Relaxed structures from a DFT study of these cases:
- an N vacancy with added 2 H near the interface of SiO2 on GaN(1-100)
- an N vacancy near the interface of SiO2 on GaN(1-100)

They can include metastable forms and reference structures, such as a clean host or a free molecule. Learned potentials proposed many of the starting structures, and made any amorphous part.

A periodic cell (Ga80H6N79O70Si35, charge +4, net moment 1 μB), relaxed in r2SCAN:
270
Lattice="12.7344 0 0 0 10.3688 0 -0.7418 0.9081 25.2844" pbc="T T T"
N 10.862 4.709 0.455
Ga 10.883 2.732 0.598
Ga 1.385 2.788 0.633
N 1.372 4.744 0.636
N 4.558 4.84 0.587
Ga 10.914 7.935 0.623
Ga 1.382 8.036 0.602
N 10.832 9.892 0.613
N 1.446 10.019 0.557
N 7.694 4.624 0.688
Ga 7.726 8.016 0.664
Ga 4.576 2.877 0.756
Ga 4.533 8.061 0.758
N 4.604 10.014 0.784
Ga 7.715 2.7 0.914
N 7.681 9.98 0.869
Ga 12.506 0.239 1.461
N 12.5 2.187 1.543
Ga 12.473 5.425 1.463
N 2.962 2.234 1.639
Ga 6.145 5.432 1.63
Ga 9.309 5.374 1.559
Ga 2.949 5.475 1.556
N 9.328 7.318 1.606
N 2.913 7.416 1.641
N 6.14 7.373 1.645
N 12.53 7.378 1.559
Ga 9.323 0.213 1.698
Ga 2.971 0.284 1.652
N 9.381 2.157 1.71
Ga 6.129 0.269 1.798
N 6.092 2.209 1.794
N 12.492 4.792 3.334
N 12.512 9.98 3.344
Ga 12.5 2.829 3.381
N 2.958 4.815 3.4
N 9.328 4.781 3.417
Ga 9.335 7.984 3.437
Ga 12.515 8.019 3.392
Ga 9.353 2.829 3.498
Ga 2.952 2.86 3.456
N 6.137 4.808 3.468
Ga 2.932 8.033 3.464
Ga 6.145 8.011 3.479
N 9.335 9.938 3.504
N 2.952 9.989 3.465
Ga 6.132 2.859 3.566
N 6.135 9.958 3.578
Ga 10.949 0.238 4.342
Ga 1.34 0.262 4.327
N 1.345 2.215 4.349
Ga 1.343 5.441 4.297
Ga 10.933 5.433 4.313
Ga 7.752 0.241 4.417
Ga 4.527 0.26 4.414
N 4.521 2.213 4.424
N 7.755 2.199 4.425
N 10.95 2.192 4.386
Ga 7.747 5.437 4.36
Ga 4.532 5.455 4.355
N 1.342 7.392 4.38
N 4.531 7.399 4.393
N 7.745 7.379 4.396
N 10.942 7.381 4.366
Ga 1.354 2.856 6.171
Ga 4.542 2.862 6.225
Ga 7.75 2.852 6.232
Ga 10.93 2.85 6.196
N 1.357 4.811 6.164
N 4.55 4.814 6.205
N 7.745 4.806 6.216
N 10.925 4.806 6.179
Ga 1.359 8.042 6.2
Ga 4.542 8.043 6.216
Ga 7.744 8.036 6.216
Ga 10.939 8.035 6.191
N 1.356 9.995 6.184
N 4.538 9.99 6.247
N 10.935 9.986 6.202
N 7.747 9.984 6.256
Ga 2.938 0.27 7.108
Ga 6.14 0.266 7.121
Ga 9.35 0.266 7.117
Ga 12.516 0.264 7.107
N 2.941 2.221 7.118
N 6.148 2.222 7.145
N 12.51 2.218 7.13
Ga 2.947 5.46 7.076
Ga 6.145 5.457 7.098
Ga 9.344 5.452 7.095
Ga 12.512 5.457 7.081
N 9.349 7.402 7.141
N 9.344 2.221 7.161
N 2.947 7.409 7.155
N 6.14 7.406 7.155
N 12.519 7.405 7.175
Ga -0.227 2.869 8.93
Ga 2.959 2.87 8.916
Ga 6.153 2.875 8.948
N 2.96 4.825 8.932
Ga 9.354 8.07 8.944
Ga 9.33 2.867 8.973
N -0.22 4.829 8.958
N 6.149 4.83 8.968
N 9.343 4.823 8.975
Ga -0.197 8.061 8.997
Ga 2.96 8.072 8.973
Ga 6.136 8.063 8.969
N -0.219 10.004 8.967
N 2.95 10.013 8.961
N 6.14 10.007 8.973
N 9.341 10.018 8.982
N 1.364 2.218 9.835
Ga 1.386 5.506 9.808
Ga 4.542 5.484 9.829
Ga 7.74 5.467 9.831
Ga 10.934 5.479 9.83
Ga 7.727 10.671 9.845
N 4.56 2.233 9.857
N 10.927 2.248 9.919
N 7.73 2.259 9.94
N 7.766 7.414 9.884
N 10.925 7.418 9.944
Ga 1.368 10.626 9.878
Ga 4.54 10.643 9.859
Ga 10.942 10.656 9.867
N 1.408 7.443 9.998
N 4.535 7.432 9.953
Ga 1.391 2.914 11.579
Ga 4.562 2.89 11.635
N 1.392 4.88 11.643
Ga 7.742 8.129 11.644
Ga 10.92 2.872 11.723
N 4.553 4.851 11.673
Ga 10.961 8.111 11.74
N 1.377 9.991 11.735
N 4.522 10.031 11.706
N 10.948 10.024 11.727
N 7.709 10.052 11.689
Ga 7.706 2.875 11.772
N 7.762 4.84 11.751
N 10.909 4.844 11.793
Ga 4.553 8.101 11.773
Ga 1.438 8.079 11.863
Ga 9.319 5.614 12.445
N 2.954 2.293 12.521
Ga -0.181 5.452 12.523
N 9.331 2.217 12.632
N -0.176 2.282 12.603
Ga 2.987 5.473 12.588
Ga 6.128 5.477 12.598
O -0.204 7.328 12.559
N 6.21 7.418 12.595
Ga 9.322 10.647 12.572
Ga 6.106 10.627 12.662
Ga 2.954 10.662 12.683
N 6.099 2.235 12.755
N 9.374 7.497 12.778
Ga -0.195 10.577 12.751
N 3.025 7.414 13.069
H 9.35 2.467 13.621
Si 2.901 2.894 14.145
O 2.648 4.505 14.137
Si 0.073 2.749 14.224
O 0.149 4.462 14.249
O 6.036 4.575 14.173
Si 6.242 8.042 14.236
O 5.998 9.621 14.198
O 9.183 9.872 14.206
H 2.895 10.394 14.178
Si 5.803 3.003 14.33
H 1.193 4.625 14.345
Si 9.092 8.3 14.361
O 1.522 2.318 14.815
O 4.306 2.564 14.844
Si 3.499 7.537 14.832
O 5.076 7.143 14.925
O 7.687 7.679 14.889
O 11.613 2.166 15.135
O 10.194 5.245 15.294
O 6.76 2.441 15.477
O 10.191 7.917 15.502
O 3.545 8.962 15.66
O 2.674 6.518 15.833
O -0.304 6.795 15.949
Si 10.861 6.587 15.974
H 0.332 6.096 16.125
Si 9.75 4.528 16.718
Si 11.529 2.057 16.75
O 8.241 4.134 16.813
Si 7.361 2.735 16.925
O 8.271 1.436 17.108
O 10.781 3.439 17.186
Si 3.916 9.169 17.231
O 10.738 0.8 17.341
O 0.266 2.119 17.376
O 10.267 5.99 17.526
Si 2.818 6.415 17.466
O 0.392 9.229 17.661
O 2.856 10.312 17.73
O 3.635 7.722 17.93
O 5.328 9.599 17.902
O 3.45 5.076 18.078
O 1.285 6.568 18.067
Si 9.339 0.93 18.179
O 6.418 2.996 18.173
Si 1.493 10.101 18.507
Si 0.478 7.861 18.556
O 8.926 9.888 18.767
Si 0.553 2.388 18.966
O 1.633 3.532 19.036
O 11.746 7.476 19.056
O 4.145 2.74 19.231
Si 10.375 6.622 19.165
O 9.451 2.098 19.297
Si 3.144 3.993 19.277
O 9.014 7.42 19.319
O 1.095 0.933 19.463
Si 5.716 2.507 19.55
Si 5.583 9.782 19.528
O 1.636 8.725 19.552
O 11.97 2.829 19.738
O 5.99 0.943 19.803
Si 8.48 8.852 19.918
O 6.855 8.879 20.025
O 10.533 5.431 20.188
O 4.15 9.485 20.304
Si 10.625 2.229 20.421
O 6.274 3.32 20.824
O 3.212 4.577 20.762
O 3.279 7.097 20.784
Si 2.873 8.618 20.796
O 10.968 11.089 20.82
O 8.193 5.094 21.203
O 5.518 5.787 21.172
O 9.336 9.096 21.269
O 10.117 3.26 21.539
Si 9.763 4.839 21.532
Si 3.925 5.805 21.505
Si 6.664 4.696 21.593
O 12.003 8.874 21.802
Si 10.687 9.844 21.824
O 1.973 9.076 22.003
Si 0.54 9.237 22.798
O 10.353 5.564 22.853
O 3.488 5.797 23.055
O 0.316 10.828 23.058
O 6.622 4.664 23.199
O 10.532 10.489 23.269
O 2.619 0.86 23.784
O 8.199 11.042 23.78
O 5.415 11.074 23.841
O 8.261 6.561 23.886
O 5.616 6.84 24.087
O 0.573 8.384 24.144
Si 1.085 1.264 24.22
Si 9.853 6.427 24.162
Si 9.715 1.061 24.274
O 10.05 2.628 24.349
O 0.762 2.825 24.312
Si 6.874 5.866 24.256
Si 4.027 6.631 24.339
O 10.414 7.907 24.326
H 7.068 8.713 24.442
Si 6.846 1.165 24.513
Si 4.013 1.298 24.457
O 4.043 2.895 24.491
O 3.452 8.11 24.458
O 6.953 2.737 24.637
H 0.654 6.007 24.96

A periodic cell (Ga80H6N79O70Si35, charge +5), relaxed in HSE06:
270
Lattice="12.7344 0 0 0 10.3688 0 -0.7418 0.9081 25.2844" pbc="T T T"
N 10.862 4.7 0.464
Ga 10.882 2.723 0.6
Ga 1.385 2.781 0.636
N 1.371 4.736 0.643
N 4.557 4.827 0.597
Ga 10.912 7.927 0.626
Ga 1.38 8.032 0.601
N 10.832 9.884 0.618
N 1.444 10.015 0.563
N 7.694 4.615 0.694
Ga 7.723 8.009 0.668
Ga 4.574 2.864 0.758
Ga 4.532 8.049 0.757
N 4.601 10.003 0.787
Ga 7.713 2.689 0.909
N 7.679 9.973 0.874
Ga 12.504 0.234 1.46
N 12.499 2.181 1.547
Ga 12.472 5.42 1.462
Ga 2.97 0.277 1.649
N 2.961 2.226 1.643
Ga 6.145 5.424 1.628
Ga 9.308 5.366 1.557
Ga 2.948 5.468 1.556
N 9.327 7.311 1.609
N 2.911 7.41 1.643
N 6.137 7.364 1.649
N 12.53 7.373 1.563
Ga 9.322 0.206 1.694
N 9.378 2.15 1.711
Ga 6.127 0.262 1.793
N 6.092 2.201 1.796
N 12.494 4.788 3.339
N 12.513 9.976 3.349
Ga 12.501 2.825 3.378
N 2.959 4.811 3.405
N 9.329 4.777 3.42
Ga 9.335 7.979 3.433
Ga 12.516 8.014 3.389
Ga 9.353 2.824 3.494
Ga 2.953 2.855 3.454
N 6.138 4.803 3.471
Ga 2.933 8.028 3.46
Ga 6.144 8.005 3.475
N 9.336 9.934 3.505
N 2.953 9.984 3.467
Ga 6.133 2.854 3.561
N 6.136 9.953 3.576
Ga 10.949 0.235 4.334
Ga 1.342 0.259 4.319
Ga 1.344 5.438 4.292
Ga 10.934 5.43 4.307
Ga 7.752 0.238 4.407
Ga 4.529 0.256 4.405
N 1.346 2.212 4.353
N 4.522 2.209 4.426
N 7.755 2.195 4.426
N 10.95 2.19 4.388
Ga 7.748 5.432 4.355
Ga 4.534 5.451 4.351
N 1.343 7.389 4.383
N 4.531 7.395 4.394
N 7.746 7.375 4.396
N 10.943 7.379 4.367
Ga 1.358 2.857 6.165
Ga 4.546 2.862 6.218
Ga 7.751 2.853 6.224
Ga 10.933 2.852 6.189
N 1.361 4.812 6.169
N 4.553 4.814 6.209
N 7.747 4.806 6.219
N 10.929 4.807 6.184
Ga 1.364 8.04 6.194
Ga 4.546 8.04 6.209
Ga 7.745 8.034 6.207
Ga 10.941 8.033 6.184
N 1.36 9.995 6.189
N 4.544 9.988 6.245
N 10.938 9.986 6.205
N 7.747 9.983 6.254
Ga 2.948 0.272 7.09
Ga 6.143 0.267 7.113
Ga 9.346 0.268 7.096
Ga 12.519 0.269 7.09
N 2.944 2.223 7.121
N 6.151 2.223 7.147
N 12.513 2.22 7.134
Ga 2.952 5.461 7.071
Ga 6.147 5.458 7.093
Ga 9.345 5.454 7.085
Ga 12.516 5.459 7.073
N 9.352 7.402 7.138
N 9.347 2.222 7.162
N -0.211 7.408 7.177
N 2.95 7.41 7.158
N 6.143 7.407 7.155
Ga -0.22 2.881 8.921
Ga 2.973 2.88 8.907
Ga 6.157 2.882 8.941
N 2.963 4.833 8.939
Ga 9.35 8.067 8.931
Ga 9.326 2.878 8.961
N -0.213 4.837 8.965
N 6.151 4.836 8.971
N 9.347 4.83 8.978
Ga -0.189 8.064 8.988
Ga 2.975 8.068 8.965
Ga 6.141 8.066 8.96
N -0.213 10.014 8.977
N 2.97 10.012 8.956
N 6.145 10.011 8.974
N 9.333 10.018 8.976
N 1.369 2.225 9.844
Ga 1.392 5.518 9.803
Ga 4.548 5.491 9.83
Ga 7.741 5.473 9.826
Ga 10.938 5.491 9.816
Ga 1.403 10.638 9.819
Ga 7.725 10.681 9.839
Ga 10.917 10.668 9.807
N 4.565 2.242 9.862
N 7.735 2.268 9.94
N 10.932 2.253 9.923
N 7.771 7.421 9.883
N 10.931 7.431 9.941
Ga 4.554 10.654 9.856
N 4.543 7.439 9.955
N 1.416 7.457 10.004
Ga 4.579 2.906 11.636
Ga 1.435 2.959 11.569
Ga 7.747 8.138 11.636
Ga 10.891 2.917 11.707
N 1.393 4.902 11.653
N 4.555 4.864 11.679
Ga 10.963 8.096 11.733
N 1.396 9.989 11.744
N 4.527 10.039 11.707
N 10.941 10.025 11.731
N 7.72 10.063 11.687
Ga 7.703 2.889 11.766
N 7.767 4.85 11.752
N 10.914 4.864 11.799
Ga 4.569 8.106 11.77
Ga 1.458 8.057 11.867
Ga -0.19 10.753 12.298
Ga 9.315 5.627 12.445
N 2.965 2.303 12.523
Ga -0.179 5.469 12.529
N 9.335 2.233 12.633
N -0.171 2.267 12.597
Ga 2.999 5.48 12.61
Ga 6.133 5.488 12.6
O -0.197 7.348 12.565
N 6.223 7.431 12.591
Ga 9.302 10.67 12.585
Ga 6.115 10.64 12.658
Ga 2.989 10.682 12.694
N 6.108 2.246 12.754
N 9.383 7.509 12.762
N 3.036 7.428 13.064
H 9.348 2.49 13.618
Si 2.913 2.907 14.149
O 2.634 4.502 14.141
Si 0.089 2.718 14.236
O 0.12 4.412 14.229
O 6.037 4.581 14.167
Si 6.262 8.061 14.229
O 6.022 9.636 14.186
O 9.248 9.871 14.201
H 2.855 10.383 14.183
Si 5.813 3.014 14.334
H 1.124 4.616 14.384
Si 9.118 8.302 14.354
O 1.539 2.29 14.798
O 4.315 2.569 14.836
Si 3.523 7.555 14.837
O 5.097 7.163 14.909
O 7.708 7.702 14.874
O 11.662 2.041 15.113
O 10.125 5.253 15.296
O 6.769 2.457 15.478
O 10.225 7.898 15.471
O 3.567 8.975 15.664
O 2.716 6.523 15.821
O -0.318 6.681 15.925
Si 10.847 6.561 15.99
H 0.295 6.22 16.51
Si 11.523 2.015 16.738
Si 9.721 4.517 16.718
Si 7.344 2.728 16.945
O 8.218 4.131 16.864
O 8.26 1.434 17.109
O 10.769 3.409 17.089
Si 3.919 9.174 17.244
O 10.717 0.773 17.325
O 0.248 2.104 17.378
O 10.266 5.966 17.533
Si 2.829 6.421 17.451
O 0.383 9.239 17.688
O 2.847 10.306 17.727
O 3.63 7.725 17.929
O 5.323 9.599 17.921
O 1.269 6.595 18.003
O 3.429 5.083 18.082
Si 9.329 0.925 18.177
O 6.383 2.968 18.174
Si 1.496 10.104 18.523
Si 0.482 7.874 18.581
O 8.909 9.893 18.77
Si 0.545 2.388 18.965
O 1.62 3.536 19.011
O 11.757 7.451 19.054
Si 10.373 6.619 19.176
O 9.466 2.101 19.276
O 4.13 2.757 19.253
Si 3.124 4.001 19.284
O 9.022 7.432 19.307
O 1.1 0.941 19.465
Si 5.578 9.78 19.547
Si 5.696 2.504 19.567
O 1.642 8.718 19.558
O 11.963 2.83 19.733
O 5.962 0.942 19.826
Si 8.477 8.854 19.921
O 6.854 8.881 20.032
O 10.524 5.439 20.204
O 4.146 9.478 20.315
Si 10.62 2.232 20.419
O 6.277 3.316 20.827
O 3.168 4.594 20.762
O 3.277 7.101 20.817
Si 2.876 8.618 20.821
O 10.956 11.097 20.826
O 8.183 5.095 21.203
O 5.497 5.762 21.183
O 9.337 9.097 21.263
O 10.104 3.263 21.528
Si 9.748 4.839 21.54
Si 3.909 5.794 21.522
Si 6.659 4.69 21.6
O 11.998 8.885 21.801
Si 10.681 9.85 21.826
O 1.96 9.09 22.003
Si 0.53 9.243 22.803
O 10.336 5.552 22.864
O 3.482 5.776 23.07
O 0.307 10.83 23.069
O 6.634 4.663 23.204
O 10.521 10.483 23.272
O 2.613 0.854 23.793
O 8.195 11.031 23.792
O 5.41 11.062 23.849
O 8.259 6.563 23.907
O 5.61 6.825 24.096
O 0.569 8.388 24.144
Si 1.084 1.26 24.226
Si 9.85 6.418 24.172
Si 9.709 1.052 24.281
O 0.762 2.819 24.321
Si 6.874 5.862 24.263
Si 4.025 6.613 24.35
O 10.418 7.89 24.34
O 10.044 2.614 24.358
H 7.054 8.707 24.44
Si 6.84 1.154 24.517
Si 4.009 1.287 24.461
O 4.039 2.88 24.498
O 3.449 8.088 24.468
O 6.943 2.724 24.637
H 0.653 5.995 24.968

A periodic cell (Ga80H6N79O70Si35, charge +4, net moment 1 μB), relaxed in HSE06:
270
Lattice="12.7344 0 0 0 10.3688 0 -0.7418 0.9081 25.2844" pbc="T T T"
N 10.862 4.704 0.463
Ga 10.881 2.726 0.604
Ga 1.384 2.783 0.639
N 1.371 4.738 0.643
N 4.557 4.831 0.594
Ga 10.912 7.93 0.631
Ga 1.381 8.034 0.602
N 10.83 9.888 0.621
N 1.444 10.018 0.562
N 7.694 4.617 0.693
Ga 7.722 8.012 0.672
Ga 4.574 2.867 0.761
Ga 4.532 8.052 0.761
N 4.601 10.006 0.788
Ga 7.713 2.692 0.913
N 7.678 9.977 0.876
Ga 12.504 0.236 1.467
N 12.498 2.183 1.547
Ga 12.473 5.422 1.468
N 2.961 2.229 1.643
Ga 6.144 5.426 1.632
Ga 9.308 5.369 1.562
Ga 2.948 5.47 1.559
N 9.326 7.314 1.609
N 2.911 7.412 1.641
N 6.137 7.367 1.65
N 12.531 7.375 1.562
Ga 9.321 0.209 1.701
Ga 2.97 0.279 1.654
N 9.377 2.153 1.711
Ga 6.126 0.265 1.799
N 6.091 2.204 1.796
N 12.492 4.789 3.337
N 12.512 9.977 3.348
Ga 12.5 2.825 3.384
N 2.958 4.812 3.402
N 9.328 4.777 3.418
Ga 9.334 7.98 3.439
Ga 12.515 8.015 3.394
Ga 9.351 2.825 3.499
Ga 2.952 2.856 3.459
N 6.138 4.804 3.469
Ga 2.932 8.028 3.464
Ga 6.143 8.007 3.482
N 9.334 9.935 3.505
N 2.952 9.985 3.466
Ga 6.131 2.854 3.567
N 6.134 9.954 3.578
Ga 10.948 0.234 4.342
Ga 1.34 0.257 4.328
N 1.345 2.212 4.35
Ga 1.343 5.437 4.298
Ga 10.932 5.429 4.314
Ga 7.751 0.237 4.417
Ga 4.526 0.256 4.414
N 4.521 2.209 4.424
N 7.753 2.195 4.425
N 10.948 2.189 4.385
Ga 7.747 5.432 4.36
Ga 4.532 5.451 4.355
N 1.343 7.388 4.38
N 4.53 7.395 4.393
N 7.745 7.376 4.396
N 10.942 7.378 4.365
Ga 7.75 2.849 6.231
Ga 10.931 2.847 6.194
Ga 1.356 2.852 6.171
Ga 4.542 2.858 6.224
N 1.359 4.808 6.163
N 4.551 4.811 6.204
N 7.746 4.804 6.215
N 10.926 4.803 6.179
Ga 1.36 8.038 6.199
Ga 4.543 8.039 6.215
Ga 7.744 8.033 6.215
Ga 10.94 8.031 6.19
N 1.357 9.992 6.184
N 4.539 9.987 6.246
N 10.936 9.983 6.201
N 7.747 9.981 6.255
Ga 2.939 0.267 7.106
Ga 6.14 0.262 7.119
Ga 9.35 0.263 7.114
Ga 12.517 0.261 7.104
N 2.942 2.219 7.117
N 6.149 2.219 7.143
N 12.511 2.216 7.127
Ga 9.344 5.449 7.092
Ga 2.949 5.457 7.075
Ga 6.145 5.454 7.095
Ga 12.514 5.453 7.079
N 9.35 7.399 7.137
N 9.344 2.218 7.158
N 2.948 7.407 7.154
N 6.141 7.403 7.153
N 12.521 7.402 7.171
Ga -0.224 2.867 8.925
Ga 2.962 2.867 8.914
Ga 6.154 2.873 8.945
N 2.963 4.823 8.929
Ga 9.355 8.067 8.939
Ga 9.331 2.865 8.968
N -0.217 4.827 8.955
N 6.149 4.829 8.964
N 9.344 4.821 8.971
Ga -0.194 8.058 8.992
Ga 2.963 8.07 8.97
Ga 6.137 8.06 8.965
N -0.216 10.002 8.964
N 2.953 10.011 8.959
N 6.141 10.005 8.97
N 9.343 10.017 8.978
N 1.367 2.217 9.832
Ga 1.389 5.504 9.803
Ga 4.544 5.482 9.825
Ga 7.739 5.464 9.825
Ga 10.937 5.476 9.822
Ga 7.729 10.67 9.839
N 4.562 2.232 9.856
N 10.929 2.247 9.911
N 7.731 2.258 9.935
N 4.537 7.431 9.95
N 7.768 7.412 9.879
N 10.927 7.417 9.938
Ga 1.37 10.624 9.873
Ga 4.542 10.642 9.856
Ga 10.945 10.654 9.86
N 1.411 7.442 9.993
Ga 1.395 2.916 11.575
Ga 4.566 2.89 11.634
N 1.395 4.88 11.638
Ga 7.745 8.13 11.636
Ga 10.922 2.872 11.713
N 7.764 4.839 11.743
N 4.555 4.851 11.668
Ga 10.965 8.111 11.731
N 1.381 9.988 11.728
N 4.526 10.03 11.703
N 10.952 10.023 11.718
N 7.712 10.052 11.681
Ga 7.709 2.874 11.766
N 10.911 4.844 11.784
Ga 4.558 8.1 11.768
Ga 1.441 8.076 11.856
Ga 9.321 5.617 12.424
N 2.956 2.293 12.516
Ga -0.178 5.451 12.51
O -0.2 7.325 12.544
N 9.335 2.215 12.62
N -0.175 2.283 12.594
Ga 2.991 5.469 12.587
Ga 6.131 5.474 12.589
N 6.215 7.417 12.585
Ga 9.326 10.645 12.561
Ga -0.191 10.579 12.738
Ga 6.11 10.626 12.654
Ga 2.955 10.662 12.675
N 6.104 2.235 12.752
N 9.377 7.496 12.764
N 3.034 7.414 13.059
H 9.357 2.462 13.607
Si 2.903 2.898 14.137
O 2.652 4.502 14.129
Si 0.077 2.745 14.213
O 0.141 4.456 14.232
O 6.039 4.571 14.161
Si 6.25 8.042 14.222
O 6.01 9.617 14.184
O 9.191 9.865 14.19
H 2.886 10.392 14.176
Si 5.803 3.004 14.325
Si 9.096 8.297 14.345
H 1.158 4.629 14.352
O 1.524 2.321 14.805
O 4.307 2.565 14.832
Si 3.512 7.541 14.82
O 5.086 7.146 14.911
O 7.693 7.678 14.873
O 11.617 2.176 15.129
O 10.167 5.256 15.309
O 6.753 2.457 15.485
O 10.193 7.916 15.486
O 3.562 8.961 15.653
O 2.695 6.522 15.822
Si 10.844 6.59 15.986
O -0.323 6.776 15.963
H 0.3 6.114 16.268
Si 11.521 2.072 16.741
Si 9.73 4.54 16.728
O 8.224 4.149 16.835
Si 7.346 2.749 16.934
O 8.26 1.457 17.121
O 10.764 3.447 17.175
Si 3.923 9.167 17.224
O 10.727 0.814 17.32
O 0.251 2.139 17.373
Si 2.83 6.42 17.449
O 10.255 5.998 17.536
O 0.393 9.229 17.668
O 2.856 10.303 17.716
O 3.644 7.721 17.921
O 5.326 9.601 17.905
O 1.293 6.579 18.041
O 3.447 5.081 18.073
Si 9.341 0.945 18.174
O 6.399 3.004 18.177
Si 1.5 10.099 18.501
Si 0.489 7.862 18.557
O 8.931 9.904 18.76
Si 0.554 2.394 18.958
O 1.634 3.536 19.024
O 11.764 7.463 19.058
Si 10.38 6.635 19.172
O 9.471 2.101 19.296
O 4.142 2.764 19.254
Si 3.137 4.009 19.277
O 9.028 7.446 19.322
O 1.101 0.939 19.441
O 1.646 8.724 19.546
Si 5.58 9.792 19.527
Si 5.71 2.517 19.558
O 11.981 2.835 19.745
O 5.974 0.953 19.803
Si 8.485 8.875 19.914
O 6.861 8.9 20.018
O 10.529 5.452 20.2
O 4.15 9.494 20.303
Si 10.635 2.241 20.424
O 6.285 3.32 20.829
O 3.183 4.609 20.755
O 3.296 7.119 20.815
Si 2.877 8.632 20.802
O 10.975 11.109 20.839
O 8.191 5.099 21.204
O 5.511 5.771 21.184
O 9.335 9.124 21.263
O 10.12 3.276 21.532
Si 9.759 4.85 21.536
Si 3.92 5.809 21.516
Si 6.667 4.695 21.6
O 11.997 8.888 21.807
Si 10.686 9.86 21.83
O 1.962 9.096 21.991
Si 0.536 9.247 22.798
O 10.342 5.564 22.863
O 3.488 5.785 23.065
O 0.311 10.833 23.068
O 6.641 4.665 23.204
O 10.523 10.488 23.279
O 2.614 0.857 23.794
O 8.194 11.036 23.794
O 5.41 11.066 23.85
O 8.261 6.567 23.905
O 5.614 6.827 24.093
O 0.578 8.393 24.14
Si 1.084 1.262 24.229
Si 9.852 6.423 24.175
Si 9.708 1.056 24.286
O 0.762 2.821 24.321
Si 6.878 5.865 24.265
Si 4.028 6.618 24.349
O 10.418 7.896 24.342
O 10.042 2.618 24.36
H 7.052 8.712 24.444
Si 6.84 1.157 24.521
Si 4.009 1.29 24.465
O 4.038 2.883 24.499
O 3.456 8.094 24.468
O 6.94 2.727 24.639
H 0.652 5.997 24.967
